formula & symmetry & system & method & remark & result \\
\hline
AgRh$_{3}$Ni$_{3}$Pt$_{2}$ & Cm & - & r2SCAN meta-GGA & - & N(E) within ~0.4 eV of E$_{F}$ 0.997 states/eV per atom; spin polarization near the Fermi level -42.67 %; largest single-site spin moment (m$_{max}$) 1.104 μB; energy of mixing ΔE$_{mix}$ (reference states: AgRh$_{3}$Pt$_{5}$ and AgRh$_{3}$Ni$_{5}$, both in space group Fmm2) -33.60 meV atom⁻¹ \\
Fe6Pt2PdNi & P4mm & - & optB88-vdW & - & N(E) within ~0.4 eV of E$_{F}$ 0.903 states/eV per atom; spin polarization near the Fermi level -48.86 %; largest single-site spin moment (m$_{max}$) 2.935 μB \\
Ga5N3Se3 & Pmm2 & - & AM05 & - & N(E) within ~0.4 eV of E$_{F}$ 0.070 states/eV per atom \\
TaSn$_{2}$ & I4/mcm & - & HSE06 hybrid DFT & - & N(E) within ~0.4 eV of E$_{F}$ 0.432 states/eV per atom \\
MgV$_{2}$O$_{4}$ & I4$_{1}$/amd & substitutional W on the vanadium site (W$_{\mathrm{V}}$), 1 in 8 & TASK & - & N(E) within ~0.4 eV of E$_{F}$ 0.424 states/eV per atom; spin polarization near the Fermi level 11.81 %; total spin moment m$_{s}$ of the cell 3.771 μB; largest single-site spin moment (m$_{max}$) 2.249 μB \\
HfTi2VN4 & P4mm & neutral N vacancy (next to 4 Hf, 1 Ti and 1 V), 32-atom cell & DFT (PBEsol) & - & N(E) within ~0.4 eV of E$_{F}$ 0.556 states/eV per atom \\
Au3Ag7In2 & P3m1 & Pb substituting for Ag (site 1 of 7), 1 in 28 & N12 & doubtful: the cells may differ in a second way, such as a distortion that only some of them made, so their differences needn't come from the stated change & N(E) within ~0.4 eV of E$_{F}$ 0.328 states/eV per atom \\
La2Rh3AuSb4 & P-4m2 & neutral Rh-on-Sb antisite (site 3 of 3), 30-atom cell & DFT (PBEsol) & - & N(E) within ~0.4 eV of E$_{F}$ 0.594 states/eV per atom \\
Ti3WSi8 & C222 & Ge substituting for Si (next to 9 Si, 4 Ti and 1 W), 1 in 16 & HSE03+SOC & - & N(E) within ~0.4 eV of E$_{F}$ 0.287 states/eV per atom \\
AuNiBi & F$\bar{4}$3m & substitutional Al on the Ni site (AlNi), 1 in 8 & r2SCAN meta-GGA & doubtful & N(E) within ~0.4 eV of E$_{F}$ 0.490 states/eV per atom \\
Pt6Te7I & Pm & middle pair & HISS & - & N(E) within ~0.4 eV of E$_{F}$ 0.302 states/eV per atom \\
Y$_{6}$Ga$_{2}$Al & P$\bar{6}$2m & - & DFT (PBEsol) & - & N(E) within ~0.4 eV of E$_{F}$ 1.265 states/eV per atom \\